With r2SCAN meta-GGA, we obtain for Ni₃Zn₂ intermetallic [R3̄m, rhombohedral] a density of states at the Fermi level of 0.65 per eV per atom. With r2SCAN meta-GGA, we obtain for TiMn4Sn [F-43m] a density of states at the Fermi level of 0.85 per eV per atom. Calculations on ScZr₁₂Zn₃ intermetallic [P4/mmm, tetragonal] with r2SCAN meta-GGA yield a density of states at the Fermi level of 0.95 per eV per atom. Calculations on Rh5Ga2Al [Pbam] with r2SCAN meta-GGA yield a density of states at the Fermi level of 0.57 per eV per atom. With r2SCAN+rVV10, we obtain for the barium palladium zinc antimonide BaPdZnSb₂ [P4/nmm, tetragonal] a density of states at the Fermi level of 0.27 per eV per atom. With r2SCAN meta-GGA, we obtain for the calcium iridium aluminum silicide Ca₂Ir₃AlSi₄ [P4̄m2, tetragonal] a density of states at the Fermi level of 0.49 per eV per atom. With r2SCAN meta-GGA, we obtain for SrY₃Rh₈ intermetallic [R3m, rhombohedral] a density of states at the Fermi level of 0.54 per eV per atom. Calculations on the tin iridium sulfide SnIrS₄ [C2/m, monoclinic] with r2SCAN+rVV10 yield a density of states at the Fermi level of 0.80 per eV per atom. Calculations on the calcium hafnium zirconium arsenide Ca₂HfZrAs₄ [P2/m, monoclinic] with r2SCAN meta-GGA yield a density of states at the Fermi level of 0.12 per eV per atom. Calculations on the yttrium nickel antimonide Y₂Ni₂Sb [P4/mbm, tetragonal] with r2SCAN meta-GGA yield a density of states at the Fermi level of 0.61 per eV per atom. With r2SCAN+rVV10, we obtain for the bismuth indium tin telluride BiInSn₂Te₄ [I4̄m2, tetragonal] a density of states at the Fermi level of 0.21 per eV per atom. Calculations on the zirconium cobalt silicide Zr₃Co₂Si₇ [P2/m, monoclinic] with r2SCAN meta-GGA yield a density of states at the Fermi level of 0.34 per eV per atom. Calculations on the magnesium nickel silicide MgNi₃Si₂ [P6₃/mmc, hexagonal] with r2SCAN meta-GGA yield a density of states at the Fermi level of 0.40 per eV per atom. Calculations on MgAgGa₄ intermetallic [P2/m, monoclinic] with r2SCAN meta-GGA yield a density of states at the Fermi level of 0.31 per eV per atom. With r2SCAN meta-GGA, we obtain for TiCu4Au [F-43m] a density of states at the Fermi level of 0.78 per eV per atom. With r2SCAN meta-GGA, we obtain for Cu2NiSn [P4/mmm] a density of states at the Fermi level of 0.40 per eV per atom. Calculations on Sr₃LaZn₄ intermetallic [P4/mmm, tetragonal] with r2SCAN meta-GGA yield a density of states at the Fermi level of 0.62 per eV per atom. With r2SCAN meta-GGA, we obtain for Ba3Cu4P4 [P-3m1] a density of states at the Fermi level of 0.45 per eV per atom. With r2SCAN meta-GGA, we obtain for BaRh₂Sn₂ intermetallic [P2₁/c, monoclinic] a density of states at the Fermi level of 0.44 per eV per atom. Calculations on SrCaPd5As2 [P4/mmm] with r2SCAN meta-GGA yield a density of states at the Fermi level of 0.38 per eV per atom. With r2SCAN meta-GGA, we obtain for YNiIn intermetallic [P6̄2m, hexagonal] a density of states at the Fermi level of 0.88 per eV per atom. With r2SCAN meta-GGA, we obtain for HfRhPt₄ intermetallic [C2/m, monoclinic] a density of states at the Fermi level of 0.73 per eV per atom. Calculations on HfIrAl intermetallic [P6̄2m, hexagonal] with r2SCAN meta-GGA yield a density of states at the Fermi level of 0.44 per eV per atom. With r2SCAN meta-GGA, we obtain for Mg₁₆AgAl₁₂ intermetallic [R3m, rhombohedral] a density of states at the Fermi level of 0.30 per eV per atom. With r2SCAN meta-GGA, we obtain for the strontium platinum tin antimonide SrPt₂SnSb [P4/nmm, tetragonal] a density of states at the Fermi level of 0.42 per eV per atom. Calculations on CsCl-type ScRu with r2SCAN meta-GGA yield a density of states at the Fermi level of 0.76 per eV per atom. With r2SCAN meta-GGA, we obtain for Y₆C₃S₂ [C2/m, monoclinic] a density of states at the Fermi level of 0.31 per eV per atom. With r2SCAN meta-GGA, we obtain for Ag₂Zn₂Ga intermetallic [C2/c, monoclinic] a density of states at the Fermi level of 0.23 per eV per atom. With r2SCAN meta-GGA, we obtain for the scandium hafnium boride ScHfB₄ [Immm, orthorhombic] a density of states at the Fermi level of 0.18 per eV per atom. Calculations on Hf2MnCo2 [Immm] with r2SCAN meta-GGA yield a density of states at the Fermi level of 0.67 per eV per atom. With r2SCAN meta-GGA, we obtain for HfN [P63/mmc] a density of states at the Fermi level of 0.22 per eV per atom. Calculations on CeCu3Mn4O12 [Im-3] with r2SCAN+U yield a density of states at the Fermi level of 0.21 per eV per atom.